DFT results

## hexagonal AlN [P6₃mc], B4 structure
r2SCAN meta-GGA results
remark: on a k-mesh that may miss the band edges
calculated band gap energy Eg: 4.93 eV
experiment: AlN (phase not stated): band gap = 6.28 eV (5 K, direct, optical absorption)